Calculated properties

Task: estimate the r2SCAN meta-GGA result for an extra Ge atom in amorphous WN (relaxed from the largest voids, mean over sites) (remark: this method missed its lab check; a learned potential made the glass; some hops end in hardly any well; single hops understate the barrier to diffusion).
Answer: lowest barrier for a single hop 1.71 eV and solution energy at the easiest hop's saddle against bulk Ge 3.01 eV

Q: What does RPBE on r²SCAN geometries give for interstitially incorporated P in amorphous Ta36Si14N50 (initially placed in the largest voids and relaxed, averaged over sites) (remark: the same calculation in r2SCAN missed its lab check; a learned potential made the glass; the glass settled further at some sites; single hops understate the barrier to diffusion)?
A: The lowest barrier for a single hop is 1.08 eV and the solution energy at the easiest hop's saddle against bulk P is 1.61 eV.

Task: estimate the RPBE on r²SCAN geometries result for an extra Ru atom in amorphous Ta39Al14N47 (relaxed from the largest voids, mean over sites) (remark: the same calculation in r2SCAN missed its lab check; a learned potential made the glass; single hops understate the barrier to diffusion).
Answer: lowest barrier for a single hop 1.09 eV and solution energy at the easiest hop's saddle against bulk Ru 2.70 eV

Q: What does RPBE on r²SCAN geometries give for an extra Ag atom in amorphous W36Si14N50 (relaxed from the largest voids, mean over sites) (remark: the same calculation in r2SCAN missed its lab check; a learned potential made the glass; single hops understate the barrier to diffusion)?
A: The lowest barrier for a single hop is 1.03 eV and the solution energy at the easiest hop's saddle against bulk Ag is 2.37 eV.

Q: What does PBEsol on r²SCAN geometries give for interstitially incorporated Al in amorphous Ni50Ta50 (initially placed in the largest voids and relaxed, averaged over sites) (remark: the same calculation in r2SCAN missed its lab check; a learned potential made the glass; single hops understate the barrier to diffusion)?
A: The lowest barrier for a single hop is 1.14 eV.

Q: What does r2SCAN meta-GGA give for interstitially incorporated Rh in amorphous Mo2C (initially placed in the largest voids and relaxed, averaged over sites) (remark: this method missed its lab check; a learned potential made the glass; some hops end in hardly any well; single hops understate the barrier to diffusion)?
A: The lowest barrier for a single hop is 2.13 eV and the solution energy at the easiest hop's saddle against bulk Rh is 2.85 eV.

Q: What does r2SCAN meta-GGA give for interstitially incorporated Rh in amorphous MoN (initially placed in the largest voids and relaxed, averaged over sites) (remark: this method missed its lab check; a learned potential made the glass; the glass settled further at some sites; some hops end in hardly any well; single hops understate the barrier to diffusion)?
A: The lowest barrier for a single hop is 1.13 eV and the solution energy at the easiest hop's saddle against bulk Rh is 1.94 eV.

Task: estimate the RPBE on r²SCAN geometries result for interstitially incorporated Rh in amorphous Cu50Zr50 (initially placed in the largest voids and relaxed, averaged over sites) (remark: the same calculation in r2SCAN missed its lab check; a learned potential made the glass; other atoms move most in some hops; single hops understate the barrier to diffusion).
Answer: lowest barrier for a single hop 0.71 eV

Q: What does RPBE on r²SCAN geometries give for interstitially incorporated Re in amorphous W2N (initially placed in the largest voids and relaxed, averaged over sites) (remark: the same calculation in r2SCAN missed its lab check; a learned potential made the glass; the glass settled further at some sites; single hops understate the barrier to diffusion)?
A: The lowest barrier for a single hop is 1.78 eV and the solution energy at the easiest hop's saddle against bulk Re is 2.79 eV.

Q: What does PBEsol on r²SCAN geometries give for interstitially incorporated Cu in amorphous Ta50C25N25 (initially placed in the largest voids and relaxed, averaged over sites) (remark: the same calculation in r2SCAN missed its lab check; a learned potential made the glass; single hops understate the barrier to diffusion)?
A: The lowest barrier for a single hop is 1.49 eV and the solution energy at the easiest hop's saddle against bulk Cu is 1.93 eV.

Q: What does PBEsol on r²SCAN geometries give for interstitially incorporated K in amorphous Ru50Ta50 (initially placed in the largest voids and relaxed, averaged over sites) (remark: the same calculation in r2SCAN missed its lab check; a learned potential made the glass; single hops understate the barrier to diffusion)?
A: The lowest barrier for a single hop is 1.26 eV.

Task: estimate the RPBE on r²SCAN geometries result for interstitially incorporated W in amorphous Hf41Si11N48 (initially placed in the largest voids and relaxed, averaged over sites) (remark: the same calculation in r2SCAN missed its lab check; a learned potential made the glass; single hops understate the barrier to diffusion).
Answer: lowest barrier for a single hop 1.40 eV and solution energy at the easiest hop's saddle against bulk W 3.43 eV

Task: estimate the RPBE on r²SCAN geometries result for an extra Ir atom in amorphous Ni50Zr50 (relaxed from the largest voids, mean over sites) (remark: the same calculation in r2SCAN missed its lab check; a learned potential made the glass; single hops understate the barrier to diffusion).
Answer: lowest barrier for a single hop 0.84 eV

Q: What does PBEsol on r²SCAN geometries give for interstitially incorporated Ti in amorphous TaN (initially placed in the largest voids and relaxed, averaged over sites) (remark: the same calculation in r2SCAN missed its lab check; a learned potential made the glass; single hops understate the barrier to diffusion)?
A: The lowest barrier for a single hop is 1.64 eV and the solution energy at the easiest hop's saddle against bulk Ti is 0.19 eV.

Task: estimate the PBEsol on r²SCAN geometries result for interstitially incorporated Ag in amorphous Ru80P20 (initially placed in the largest voids and relaxed, averaged over sites) (remark: the same calculation in r2SCAN missed its lab check; a learned potential made the glass; single hops understate the barrier to diffusion).
Answer: lowest barrier for a single hop 1.82 eV

Task: estimate the PBEsol on r²SCAN geometries result for interstitially incorporated Zr in amorphous TiN (initially placed in the largest voids and relaxed, averaged over sites) (remark: the same calculation in r2SCAN missed its lab check; a learned potential made the glass; the glass settled further at some sites; single hops understate the barrier to diffusion).
Answer: lowest barrier for a single hop 2.42 eV and solution energy at the easiest hop's saddle against bulk Zr 0.66 eV

Task: estimate the RPBE on r²SCAN geometries result for an extra Y atom in amorphous Ta2N (relaxed from the largest voids, mean over sites) (remark: the same calculation in r2SCAN missed its lab check; a learned potential made the glass; other atoms move most in some hops; some hops don't start from their lowest state; the glass settled further at some sites; single hops understate the barrier to diffusion).
Answer: lowest barrier for a single hop 2.39 eV and solution energy at the easiest hop's saddle against bulk Y 2.66 eV

Task: estimate the r2SCAN meta-GGA result for interstitially incorporated Ru in amorphous Ni55W45 (initially placed in the largest voids and relaxed, averaged over sites) (remark: this method missed its lab check; a learned potential made the glass; single hops understate the barrier to diffusion).
Answer: lowest barrier for a single hop 2.41 eV

Task: estimate the r2SCAN meta-GGA result for interstitially incorporated Al in amorphous Cu50Zr50 (initially placed in the largest voids and relaxed, averaged over sites) (remark: this method missed its lab check; a learned potential made the glass; other atoms move most in some hops; single hops understate the barrier to diffusion).
Answer: lowest barrier for a single hop 0.76 eV

Task: estimate the RPBE on r²SCAN geometries result for an extra Y atom in amorphous TaN (relaxed from the largest voids, mean over sites) (remark: the same calculation in r2SCAN missed its lab check; a learned potential made the glass; single hops understate the barrier to diffusion).
Answer: lowest barrier for a single hop 2.55 eV and solution energy at the easiest hop's saddle against bulk Y 1.81 eV

Task: estimate the r2SCAN meta-GGA result for interstitially incorporated Mo in amorphous W50Si20N30 (initially placed in the largest voids and relaxed, averaged over sites) (remark: this method missed its lab check; a learned potential made the glass; the glass settled further at some sites; some hops end in hardly any well; single hops understate the barrier to diffusion).
Answer: lowest barrier for a single hop 1.52 eV and solution energy at the easiest hop's saddle against bulk Mo 1.90 eV

Q: What does r2SCAN meta-GGA give for interstitially incorporated Ti in amorphous MoN (initially placed in the largest voids and relaxed, averaged over sites) (remark: this method missed its lab check; a learned potential made the glass; single hops understate the barrier to diffusion)?
A: The lowest barrier for a single hop is 1.45 eV and the solution energy at the easiest hop's saddle against bulk Ti is -0.83 eV.

Task: estimate the RPBE on r²SCAN geometries result for interstitially incorporated Ir in amorphous Cu50Zr50 (initially placed in the largest voids and relaxed, averaged over sites) (remark: the same calculation in r2SCAN missed its lab check; a learned potential made the glass; some hops end in hardly any well; other atoms move most in some hops; single hops understate the barrier to diffusion).
Answer: lowest barrier for a single hop 0.56 eV

Task: estimate the r2SCAN meta-GGA result for interstitially incorporated Ag in amorphous Ti38B25N37 (initially placed in the largest voids and relaxed, averaged over sites) (remark: this method missed its lab check; a learned potential made the glass; single hops understate the barrier to diffusion).
Answer: lowest barrier for a single hop 1.27 eV and solution energy at the easiest hop's saddle against bulk Ag 3.23 eV